Calculated properties

Compound	Case	Theory	Remark	Maximum total EI cross section [Å²]
gaseous SiMeCl2	name: dichloro(methyl)silicon	binary-encounter-Bethe (BEB) theory on G0W0 levels//ωB97X-D3(BJ)	this method missed its lab check	13.2